Calculated properties

vacant O site in amorphous InGaZnO4 (3 K/ps quench), sample #7, 168 atoms / HSE06 + transition-state theory with r²SCAN prefactors (remark: a learned potential made the glass; not checked against measurements) / log10 diffusion coefficient (cm²/s) of the defect with charge +2 at T = 100 °C: -20.5 / log10 diffusion coefficient (cm²/s) of the defect with charge +2 at T = 200 °C: -16.8 / log10 diffusion coefficient (cm²/s) of the defect with charge +2 at T = 300 °C: -14.3 / log10 diffusion coefficient (cm²/s) of the defect with charge +2 at T = 400 °C: -12.6
slab model of the orthorhombic Pca21 HfO2 (101) surface (free-standing, 8 cation layers), polar axis [001], adsorbed species: OH⁻ (positive face) and H⁺ (negative face), 2 each per 36 Å² / HSE06 on r²SCAN+rVV10 geometries (remark: not checked against measurements; sensitive to the arrangement of H) / E_vac at the face with positive polarisation charge referenced to E_vac at the face with negative polarisation charge: 0.00 eV / change in ionization potential relative to the bare film (from the bulk VBM, averaged over both surfaces): -1.50 eV
gas-phase reaction SiH3Cl + NH3 → SiH3(NH2) + HCl / ωB97M(2)//PBE0-D3(BJ) (remark: not checked against measurements; the barrier from the reactants' complex may be much higher) / Δ‡H (one step, 298 K, from separated reactants): 58.4 kJ mol⁻¹
H-covered Ge(001)-2×1, with one Sn atom as the first atom's partner in its dimer, reaction H* + H* → H2(g) (recombinative desorption) at neighbouring atoms of two dimers in one row (Ge-H and Ge-H), 2.56 nm² cell / r²SCAN+rVV10 / d(H–H) at the TS (bond formed): 0.94 Å / transition-state interatomic distance of the Ge–H bond broken in the reaction, smaller of two values: 1.94 Å / transition-state interatomic distance of the Ge–H bond broken in the reaction, larger of two values: 1.94 Å / lower-bound estimate of the transition structure's imaginary frequency: 183 cm^-1